Al(C2H5)3 on Al-terminated Al3Ti(110) with a preadsorbed CH3 density of 7.1 × 10¹⁴ cm⁻², A = 1.4 nm²; r2SCAN+rVV10//rev-vdW-DF2 (remark: the layer has a lower arrangement that the search missed; the search may have missed a lower arrangement of the layer; the layer is metastable; a rough estimate, and no saddle; the path's top lies elsewhere); energy required to push the molecule through the adsorbed layer, relative to the gas 0.67 eV
AlCl3 on Al3Ta(110) with Al termination and an F precoverage of 8.6 per nm², A = 1.4 nm²; RPBE//rev-vdW-DF2 (remark: a rough estimate, and no saddle; the path's top lies elsewhere); energy required to push the molecule through the adsorbed layer, relative to the gas 1.86 eV